Calculated properties

gas-phase dissociative ionization e⁻ + HiPr-amd → (CH3)2CHNHC(CH3)NC(CH3)2⁺ + H + 2 e⁻, parent molecule: N,N'-diisopropylacetamidine / PBE0-D3(BJ)//ωB97X-D3(BJ) / thermochemical reaction threshold ΔE(0 K) 8.32 eV
reaction ZnF(OH)(g) + e⁻ → ZnF(g) + OH⁻(g) / ωB97M-V//ωB97X-D3(BJ) (remark: not checked against measurements) / thermochemical reaction threshold ΔE(0 K) 2.41 eV